TiSiO4 (P2/c); r2SCAN; computed band gap 2.73 eV
In2Al2N3As (Pmm2); TM; volume 15.3 Å³ per atom
Mg2HfZn6 (P6/mmm); r²SCAN+D3(BJ)-ATM; energy of formation -0.14 eV per atom
BaSnF4 (P4/mmm); SevenNet-l3i5 (machine-learned potential); bulk modulus 60 GPa